{"compound": "amorphous indium-zinc oxide (1:3 In:Zn)", "system": "O atom (bonded to 4 Zn at 1.97 to 2.09 Å), quenched structure 4, no defects", "method": "DFT-r2SCAN", "remark": "such values missed their lab check; a learned potential made the glass", "quadrupole coupling C_Q of ¹⁷O [MHz]": -2.18, "field-gradient asymmetry η": 0.48}